Calculated properties

crystal & case & theory & remark & result \\
\hline
clean Cu(111) + 1.5 O/nm² & recoil ejection of O from the surface, kick along the outward normal to the O atom, which has 3 O-Cu bonds to the surface and is outermost, 0.66 nm² cell at 0 K, one trajectory after a recoil of 5.02 eV & r2SCAN molecular dynamics & may be off, as the trajectory didn't conserve energy well & O restoring force (t = 7.23 fs) 3.85 eV/Å; O restoring force (t = 16.52 fs) 2.77 eV/Å; O restoring force (t = 30.03 fs) 1.22 eV/Å; O restoring force (t = 47.73 fs) 0.71 eV/Å; O restoring force (t = 71.73 fs) 0.22 eV/Å \\
monoclinic ZrO$_2$(001), bare and reconstructed & recoil ejection of O from the surface, kick along the outward normal to the O atom, which has 3 O-Zr bonds to the surface and lies 1.62 Å below the highest atom, 1.07 nm² cell at 0 K, one trajectory after a recoil of 12.44 eV & r2SCAN molecular dynamics & - & O restoring force (t = 4.45 fs) 2.20 eV/Å; O restoring force (t = 9.11 fs) 3.27 eV/Å; O restoring force (t = 13.29 fs) 4.60 eV/Å; O restoring force (t = 19.02 fs) 4.74 eV/Å; O restoring force (t = 25.66 fs) 2.63 eV/Å; O restoring force (t = 31.9 fs) 2.46 eV/Å \\
monolayer of MoS2, then modified (S replaced by 2 O: 2.9 per nm²) & recoil ejection of O from the surface, kick along the outward normal to the O atom, which has 1 O-Mo bond to the surface and is outermost, 1.40 nm² cell at 0 K, one trajectory after a recoil of 7.327 eV & r2SCAN molecular dynamics & - & O restoring force (t = 6.16 fs) 5.67 eV/Å; O restoring force (t = 14.32 fs) 3.16 eV/Å; O restoring force (t = 25.3 fs) 1.66 eV/Å; O restoring force (t = 39.79 fs) 0.84 eV/Å; O restoring force (t = 60.45 fs) 0.29 eV/Å \\